Simulation summary

Crystal, Space group, System, Method, Remark, Result, measured
Mo3Ni20B6, Fm-3m, -, r2SCAN, -, computed band gap 0.00 eV, -
Cr2GeO6, P4_2/mnm, -, r2SCAN, -, magnetic moment 0.44 μB per atom, -
TlTaF6, P2/c, -, r2SCANh, -, magnetic moment 0.00 μB per atom, -
(0001) Co18Au20Ge3 surface, P-3, -, r2SCAN, -, surface energy 0.66 J/m², -
3R-MoS2, -, -, HSE06+D3, -, formation energy -0.97 eV per atom, MoS2 (P63/mmc): formation enthalpy = -276 kJ/mol
VO2, P4/nmm, -, HSE06, -, largest atomic moment 0.67 μB; magnetisation 0.00 T, -
Ag15Co15Pt2InSbO38, P3, -, r2SCAN+U+rVV10, -, density 7.69 g/cm³; energy above competing phases 58 meV/atom, -
TlTbS2, R-3m, -, r2SCAN+rVV10, -, shear modulus 30 GPa; Young's modulus 76 GPa, -
chalcopyrite MgSiAs2, I-42d, -, HSE06, -, magnetic moment 0.00 μB per atom, -
Cu2HgGeTeS3, Cm, -, "HSE06 with spin-orbit coupling where it matters, averaged at 300 K, over all directions", -, mean hole mass in HSE06 0.68 mₑ, -
CuAlTe2, I-42d, (112) surface, r2SCAN, may be polar, surface energy 0.52 J/m², -
chalcopyrite CuGaS2, I-42d, -, r2SCAN, -, density 4.41 g/cm³; energy above competing phases -68 meV/atom; cohesive energy 3.87 eV/atom, "density = 4.38 g/cm³ (chalcopyrite, 298 K)"
Sc2Hf5O13, P-1, -, r2SCAN+rVV10, -, density 8.82 g/cm³; energy above competing phases 41 meV/atom; cohesive energy 7.78 eV/atom, -
(101) Rh2ZnTe surface, I4/mmm, -, r2SCAN, -, work function 4.62 eV, -
Si3As2H6, I2_13, -, a fit to the RPA's screening (on r2SCAN's bands), -, inverse range of the screening 1.01 Å⁻¹, -
Y4N3F3, I2_13, -, r2SCAN, -, magnetic moment 0.00 μB per atom, -
TaWSi, P-62m, -, r2SCAN, -, shear modulus 136 GPa; Young's modulus 346 GPa, -
(01-11) LaCu3As2 surface, P-3m1, -, r2SCAN, -, work function 3.75 eV, -
La12NiBi6Se5, C2/m, -, r2SCAN, -, computed band gap 0.00 eV, -
ZnSn2Se5, P-1, -, HSE06, -, computed least direct gap 0.91 eV; computed band gap with spin-orbit coupling 0.91 eV, -
SrFeO4, I4_1/a, -, r2SCAN, -, bulk modulus 77 GPa, -
(023) MgAl6GeP8 surface, Pm, -, r2SCAN, may be polar, surface energy 0.92 J/m², -
Zn4BeS5, I-4m2, -, r2SCAN+rVV10, -, density 3.91 g/cm³; energy above competing phases 21 meV/atom; cohesive energy 3.61 eV/atom, -
(102) VRu5Ir2 surface, Amm2, -, r2SCAN, -, surface energy 3.23 J/m², -
Ru5GaAl7, I4mm, -, r2SCAN, -, magnetic moment 0.00 μB per atom, -
BiCu2SbSe2S2, Pmn21, -, HSE06, -, computed least direct gap 1.43 eV, -
BaRu(SO4)2, C2/m, -, HSE06, -, computed least direct gap 3.55 eV; computed band gap with spin-orbit coupling 3.54 eV; density 4.20 g/cm³; energy above competing phases 46 meV/atom, -
ZnBe3Se4, Pmn2_1, -, "r2SCAN+rVV10, without spin-orbit coupling, over all directions", -, electron effective mass 0.44 electron masses, -
(310) Cs2CaMgF6 surface, Pm-3m, -, r2SCAN+rVV10, -, surface energy 0.67 J/m², -
Sr7PbO8, Fm-3m, -, "the study of doping limits (r2SCAN, against HSE06's band edges)", -, p-type doping limit above the valence-band top 0.46 eV; n-type doping limit below the conduction-band bottom 1.76 eV, -
Cs20BiAs3S16F8, Amm2, -, HSEsol, -, formation energy -1.52 eV per atom, -
(001) β-PdBi2 surface, -, -, RPBE, -, adsorption energy of COOH by RPBE 0.57 eV; adsorption energy of HCOO by RPBE -0.35 eV; adsorption energy of COOH less that of HCOO by RPBE 0.91 eV, -